Calculated properties

PET-OMat-S (machine-learned potential) gives Pb5SSe3Te [I4mm] a lowest optical phonon at the zone centre (negative if imaginary) of -52.10 cm⁻¹.
PET-OMat-S (machine-learned potential) gives TaRu3Ge2 [P4/mmm] (+1.6% uniaxial strain along [001]) a lowest optical phonon at the zone centre (negative if imaginary) of 51.98 cm⁻¹.
PBEsol predicts that Rb3SbF6 [R3] has an elastic constant C44 of 8.22 GPa, a Poisson's ratio (Hill average) of 0.335, a longitudinal speed of sound in a polycrystal of 2.844 km/s, a transverse speed of sound in a polycrystal of 1.417 km/s and an elastic Debye temperature of 172.0 K.
PBEsol predicts that manganese gallium sulfide [I-4] (-3% biaxial strain parallel to (001)) (remark: without LO-TO splitting) has a highest zone-center phonon of 364 cm⁻¹.
PBEsol predicts that AlCa3N [Pm-3m] (in the Ca3GaN lattice) has a phonon-limited resistivity at 300 K of 31 μΩ cm.
HSE06 predicts that AlNb2Sc [P4/mmm] has a formation energy of -0.2 eV per atom.
HSE06 gives Hg2LaMg2 [Fmmm] a density of states within about 0.4 eV of the Fermi level of 0.589 states/eV per atom and a highest zone-centre vibration of the computed cell of 256.3 cm⁻¹.
r²SCAN+SOC gives PdRh [P3m1] a volume of 14 Å³ per atom.
HSE12s predicts that Ca2SiAl [Cmcm] has a calculated band gap of 0.0 eV.
HSE12+SOC gives Zn5S2Se2Te [R3m] (+3% biaxial strain parallel to (10-10)) a calculated band gap of 0.9 eV.
rSCAN gives Pd2Si [Fm-3m] a density of states within about 0.2 eV of the Fermi level of 0.566 states/eV per atom, a mean Fermi velocity of 5.896 10⁵ m/s and an energy relative to the P-62m structure of 75.41 meV/atom.
MACE-MPA-0 (machine-learned potential) gives CdPbSrO2ICl [Cm] a lowest optical phonon at the zone centre (negative if imaginary) of 51.37 cm⁻¹.
rVV10 gives VSnSe2Te2 [P3m1] a formation energy of -0.2 eV per atom.
PBEsol gives Ga4NP2Sb [P-4m2] a bulk modulus of 86 GPa.
PBEsol gives Ag3Cs3Sb2 [R-3m] (remark: without LO-TO splitting) a highest zone-center phonon of 200 cm⁻¹.
optB86b-vdW gives Mg2CdZn2Se5 [I-4m2] a volume of 26 Å³ per atom.
r2SCAN predicts that Mn2SrSb2 [P-3m1] (remark: not the ground state; doubtful: it relaxed to a cell whose proportions differ from the given one's by over 8%) has a lowest optical phonon at the zone centre (negative if imaginary) of 62.11 cm⁻¹.
HSE06 predicts that Tb2LaK3S6 [C2/m] (remark: doubtful: it includes the strain energy of another functional's geometry) has an energy of mixing from KTbS2 and KLaS2 in the R-3m structure of 4.622 meV/atom.
r2SCAN gives MgGaZn2Li [I-4m2] a formation energy of 0.0 eV per atom.
PBEsol predicts that strontium aluminum niobate [Fm-3m] (+3% biaxial strain parallel to (111)) has a calculated band gap of 2.8 eV.
DSH predicts that LiAgPb2I6 [R3] (at 6 GPa) has a calculated band gap of 3.4 eV.
r²SCAN+D3(BJ)-ATM predicts that ZnSnMg4O6 [C2/m] has an electron effective mass of 0.76 electron masses.
r2SCAN predicts that PbGaIO6 [P312] (+0.5% biaxial strain parallel to (0001)) has a static dielectric constant of 17.
HSE06 predicts that BiTiSe2 [P-6m2] has a magnetic moment of 0.2 μB per atom.
PBEsol predicts that RbCsH4N2 [Pm] (-3% biaxial strain parallel to (001)) has a calculated smallest direct gap of 1.997 eV.
HSE06 gives GeTe2 [P41212] a calculated smallest direct gap of 1.754 eV.
r²SCAN+rVV10 gives TiZrN2O [C2/m] (remark: doubtful) an electron effective mass of 0.97 electron masses.
rMS-RPBEl gives NiRuMo2 [P4/mmm] a volume of 14 Å³ per atom.
optPBE-vdW gives Bi2CuRuO6 [R3] (under 4 GPa pressure) (remark: not the ground state) a volume of 13 Å³ per atom.
PBEsol+DMFT predicts that Ti2CN [Cmc21] has a largest lasting moment of a d shell in the paramagnet of 0.127 μB, a largest instantaneous moment of a d shell of 1.488 μB and a mass enhancement of the quasiparticles of 1.173.
r2SCAN gives CdSrF4 [I41/a] an electron effective mass of 0.53 electron masses.
HSE06 predicts that ZnRuY2 [P4/mmm] has a bulk modulus of 82 GPa.